Simulation summary

Crystal; Space group; Case; experimental value; Theory; Theoretical energy band gap [eV]
ZnGa2O4; Fd-3m; on the lattice of ZnAl2O4; -; PBEsol; 3.14
alpha-titanium; P63/mmc; under biaxial strain of +3% in the (0001) plane; unstrained Ti (P63/mmc): band gap 0 eV (a metal, no gap); r2SCAN; 0.00
gray tin (tin); -; under biaxial strain of +1% in the (001) plane; unstrained Sn (α, Fd-3m): band gap 0.0 eV (300 K); PBEsol; 0.00
zinc blende Sn0.5Ge0.5; -; under biaxial strain of -0.8% in the (001) plane; -; r2SCAN+D3(BJ); 0.00
3C-aluminum nitride; -; -; band gap 5.34 eV (zincblende); GW (G0W0@PBE); 4.74
2H-LiNbS2; -; -; -; GW (G0W0@PBE); 1.06
rock salt barium selenide; -; -2% [111] uniaxial strain; unstrained BaSe (Fm-3m): band gap 3.7 eV; WC; 1.78
zinc blende aluminum phosphide; -; +0.8% [001] uniaxial strain; unstrained AlP (F-43m): band gap 2.45 eV (300 K, indirect); GW (G0W0@PBE); 2.33
B2AlP2Sb; P3m1; -; -; PBE0; 1.73
TiAl2; P-3m1; -; -; LDA; 0.00
ordered BeTe0.5Se0.5; P-4m2; -; -; HSEsol; 2.51
zinc-blende ZnSe; F-43m; at 1 GPa; ZnSe (F-43m): band gap 2.7 eV (p-type); GW (G0W0@PBE); 2.46